First-principles data

LAK + Landauer transport gives the hcp-Ru(0001)/rocksalt-TiN(001) (2 atomic layers)/hcp-Ru(0001) junction (bottom layer first, near-coincidence cell with 16, 11 and 16 surface unit cells, strain no more than 2.1%, twist angles between neighbouring crystals' close-packed directions θ<sub>1</sub> = 4°, θ<sub>2</sub> = 4°) (remark: the same calculation in r2SCAN missed its lab check on sharp joins of pure metals; an idealized interface) a specific resistance of 1.84 fΩ m², a mean electron reflection probability of 75.7 % and a Landauer conductance per area of 0.4124 ×10¹⁵ S/m². B2GP-PLYP-D3(BJ)//ωB97X-D3(BJ) gives the ionizing collision of an electron with a free H<sub>2</sub>S molecule producing SH + H⁺ + 2e (remark: not checked against measurements) a thermochemical threshold energy at 0 K of 17.31 eV. HSE06 on r²SCAN geometries gives an O atom (bonded to 1 In, 1 Ga and 2 Zn at 1.85 to 2.11 Å) in amorphous InGaZnO<sub>4</sub> with a low mass density of 5.24 g cm⁻³ (no defects, quench #1) (remark: such values missed their lab check; a learned potential made the glass) a quadrupole coupling C_Q of ¹⁷O of 3.12 MHz. optB88-vdW//rev-vdW-DF2 predicts that the reaction Ru(dmbd)(CO)3* + O* → Ru(CH3C(CH)C(CH2)CH3)(CO)3* + OH* on Ru(0001) precovered with 5.0 O per nm² (1.59 nm² cell, dmbd: 2,3-dimethylbutadiene) (remark: the same calculation in rev-vdW-DF2 missed its lab check on clean surfaces' barriers) has an activation barrier from the separately adsorbed reactants of 1.40 eV. r2SCAN predicts that calcium on the silicon site in zinc blende Ge<sub>0.5</sub>Si<sub>0.5</sub> (ordered cell, q = 0, Ca relaxed off-site) (remark: rough, as its electronic state depends on the k-points) has a distance from Ca to Ge (the 2 nearest Ge among the neighbors of Ca and of its starting site) of 2.75 Å and a distance from Ca to Ge (the 3rd to 4th nearest Ge among the neighbors of Ca and of its starting site) of 2.86 Å. harmonic transition-state theory on optB88-vdW//rev-vdW-DF2 predicts that scission of SiFI₃* into SiI₃* and F* on the (011) face of PtSi terminated by Si (axes b < a < c) (remark: the same calculation in rev-vdW-DF2 missed its lab check on barriers; the path may rise further; only an estimate, as no saddle converged; further bonds break past the saddle) has a log10 of the reaction probability per collision from the gas (300 °C) of -0.2. RPBE//rev-vdW-DF2 gives the deposition of Mo(s) from MoCl₄(g) and 2/3 Al(CH₃)₃(g), releasing 2/3 AlCl₃(g) and 2 CH₃Cl(g) (remark: this method missed its lab check, putting depositions too far uphill) an electronic reaction energy of -0.76 eV, a reaction free energy with each gas at 1 bar (200 °C) of -1.07 eV, a reaction free energy with each gas at 1 bar (300 °C) of -1.14 eV and a reaction free energy with each gas at 1 bar (400 °C) of -1.20 eV. r2SCAN gives B_C at the (111) CTB in C [Fd-3m] (net charge -1 e) (remark: not checked against measurements) a segregation energy (on the site nearest the fault plane, negative if bound) of -0.073 eV. r²SCAN+rVV10 predicts that a free-standing (011) film of 8 cation layers cut from polar orthorhombic (Pca21) HfO2 (polar axis c, with 2 × (OH⁻ added on the positive face and H⁺ added on the negative face) per 37 Å² cell) (remark: not checked against measurements; includes the effect of the field from its faces' net charge; it may have no barrier to the lower form; rough, as the bare film leaves this phase; only metastable) has an energy change from the bare film (per pair of charges put on the faces, taking up H2O, negative if favorable) of -1.174 eV. LAK on r²SCAN geometries predicts that Fd-3m Ge with [In_Ge] = 1.4×10²¹ cm⁻³ (3.12% of lattice sites) (non-SOC calculation, ordered array of neutral impurities, host at its undoped r2SCAN lattice constants, conduction band edge defined at L) (remark: not checked against measurements) has a shift of the valence band edge on doping (aligned at the host's cores) of 0.233 eV, a spectral weight kept by the valence band edge of 91 %, a share of the valence band edge on In of 6.1 %, a shift of the conduction band edge on doping (aligned at the host's cores) of 0.110 eV, a spectral weight kept by the conduction band edge of 89 % and a share of the conduction band edge on In of 1.2 %. DLPNO-CCSD(T)/CBS//B3LYP-D4 plus ωB97M-V/SMD solvation gives the attack of the F⁻ ion on Si(SiH<sub>3</sub>)<sub>3</sub>–Cl (a cluster mimicking halogen-etched silicon) with Si–Cl bond cleavage under aqueous conditions (no further explicit waters, etchant at 1 mol/L, direct path with no adduct) (remark: this method missed its lab check; with so few waters the separated reactants lie too high, so the etchant seems too reactive) a Gibbs energy of the reactant complex relative to the separated reactants (25 °C) of 17.0 kJ/mol and a Gibbs energy of the product complex relative to the separated reactants (25 °C) of -104.4 kJ/mol. transition-state theory on ωB97M-V//r²SCAN+rVV10 gives the reaction N-H* + GeH4 → N-GeH3* + H2 on a-Si<sub>2</sub>N<sub>2</sub>O with mixed termination (1.7 NH<sub>2</sub> + 3.4 OH + 3.4 NH per nm²) (cell footprint 1.18 nm², gas pressure set to 10 Pa) (remark: r2SCAN+rVV10 missed its lab check on sticking probabilities; its edge-sharing tetrahedra may be unusually reactive; one patch of a glass that a learned potential made; the slab has a lower form; with estimated vibrations) a log10 of the rate constant of the reaction from the adsorbed state in s⁻¹ (250 °C) of -7.5. PBEsol ΔSCF on HSE06 geometries predicts that an O atom (bonded to 2 Hf at 2.03 to 2.07 Å and 1 La at 2.27 Å; bonded to the added La; 2.0 Å into the monoclinic HfO2 from the interface) at an O vacancy with 2 La in place of 2 Hf beside it (charge -2; 1.0 Å into the monoclinic HfO2 from the interface) in a stack of monoclinic HfO2(001) on amorphous SiO2 (remark: atoms' shifts narrowly missed their lab check; one small model of the interface; includes a wider rearrangement of the stack) has a core-level O 1s binding-energy shift (relative to the mean line inside the monoclinic HfO2 without the defect) of -0.96 eV, an initial-state part of the O 1s shift (relative to the mean line inside the monoclinic HfO2 without the defect) of -0.93 eV and a final-state (screening) part of the O 1s shift (relative to the mean line inside the monoclinic HfO2 without the defect) of -0.03 eV. DD-PBE0 + transition-state theory with r²SCAN prefactors predicts that interstitial molecular H<sub>2</sub> in amorphous indium gallium oxide (In:Ga = 1:1) (averaged over sites neighbouring voids) (remark: a learned potential made the glass; not checked against measurements) has a log10 of the lowest-barrier hop's rate per second (charge 0, from H2 to one H on metal and a hydroxyl, at 100 °C) of 4.9, a log10 of the lowest-barrier hop's rate per second (charge 0, from H2 to one H on metal and a hydroxyl, at 250 °C) of 7.0 and a log10 of the lowest-barrier hop's rate per second (charge 0, from H2 to one H on metal and a hydroxyl, at 400 °C) of 8.1. scalar-relativistic r²SCAN predicts that a two-atom system of uncharged Be and Si in free space (lowest electronic state found, head-on collision, vs. center-of-mass energy) (remark: not checked against measurements) has a distance of closest approach (at 1 eV) of 1.567 Å, a distance of closest approach (at 3 eV) of 1.459 Å, a distance of closest approach (at 10 eV) of 1.222 Å, a distance of closest approach (at 30 eV) of 0.909 Å, a distance of closest approach (at 100 eV) of 0.621 Å and a distance of closest approach (at 300 eV) of 0.4232 Å. HSE06 on r²SCAN+rVV10 geometries predicts that Lu-substituted Pbca ZrO<sub>2</sub> (antipolar orthorhombic), Lu/(all cations) = 12.5%, compensating O vacancy site fraction = 3.12% (zero stress, one Zr<sub>28</sub>Lu<sub>4</sub>O<sub>62</sub> special quasirandom structure (SQS)) (remark: not checked against measurements) has an energy relative to the polar Pca21 phase of -7.2 meV per formula unit.